Simulation summary

Task: estimate the transition-state theory on r2SCAN+rVV10 result for AlCl3 adsorbed on a full inhibitor layer of butanethiol (bound by BuSH → C4H9S* + ½ H2; 6.1 per nm²), less one molecule per cell, on clean (110) surface of tungsten (10 Pa gas pressure, 1.48 nm² cell) (remark: not checked against measurements; it binds more strongly between the inhibitors; the reference layer relaxed to a lower form; with estimated vibrations).
Answer: base-10 logarithm of the equilibrium fractional coverage of the intact adsorbate at 250 °C, without reactions -7.8

Task: estimate the rev-vdW-DF2//r2SCAN+rVV10 result for the reaction RuCp2 → Ru(C5H5)* + C5H5* (RuCp2 = bis(cyclopentadienyl)ruthenium) on hydroxylated monoclinic HfO2(-111), with 2.3 terminal OH and 2.3 bridging OH per nm² (1.31 nm² cell) (remark: not checked against measurements).
Answer: energy change from isolated reactants to adsorbed products, surface annealed 1.03 eV

Q: What does r2SCAN+rVV10 give for RuO4 adsorbed on clean (10$\bar{1}$0) surface of ruthenium (0.92 nm² surface unit cell) (remark: a bond of the adsorbed molecule is much longer than in the gas; r2SCAN+rVV10's magnetism here may be an artefact)?
A: The adsorption energy for molecular (undissociated) adsorption, negative if favorable is -7.76 eV.

Task: estimate the RPBE//r2SCAN+rVV10 result for the reaction Hf(NMe2)4 → Hf(NMe2)3* + NMe2* (Hf(NMe2)4 = tetrakis(dimethylamido)hafnium) on clean distorted cubic-phase TaN(100) (1.54 nm² surface unit cell) (remark: r2SCAN+rVV10 missed its lab check on barriers; a structure isn't fully relaxed; includes a rearrangement of the surface; its electronic state is in doubt; the ideal slab's distortion is peculiar to this cell).
Answer: E$_a$ from the adsorbed state 0.80 eV